DFT results

formula; symmetry; system; theory; mean density of states in a window of roughly ±0.2 eV centred on E_F [states/eV per atom]
BaHg; Pm-3m; (110) surface, 14.4 Å film; PBEsol; 0.799
MoNbS4; Cm, No. 8; nanosheet, 3-layer; r²SCAN; 0.445
W3Mo; Cmmm; -; PBE; 0.495
WGeSi; Cmmm, No. 65; (100) slab, slab thickness = 9.3 Å; PBE; 0.554